Calculated properties

Formula & Case & Theory & Strain energy [meV atom⁻¹] & Average in-plane stress (tensile positive) [GPa] \\
\hline
2H-ZnS & (0001)-plane biaxial strain: -1.6% & Stillinger-Weber (force field) & 3.969 & -2.246 \\